DFT results

At the r2SCAN+SOC level, the (110) facet of Y5PtAu4 [P4/mmm, no. 123] (10.0 Å thick film) (remark: doubtful: it includes the strain energy of another functional's geometry) shows a surface energy σ of 1.08 J/m2.
According to r2SCAN, the (10-10) facet of Co5Ni [P-62m, no. 189] (14.8 Å thick film) has a workfunction of 4.40 eV.
According to r2SCAN, the point defect Zr_{Ir}[0] in CaZrIr2 [P4/mmm, no. 123] (simulation box of 32 atoms) has an avg. 1NN radial relaxation around the defect (+ outward, − inward) of 0.029 Å and a max. displacement of host atoms of 0.202 Å.
At the MACE-MPA-0 (machine-learned potential) level, the (001) surface of Sn2HgBi2 [P-1] (23.0 Å film) shows a surface energy σ of 0.33 J/m2.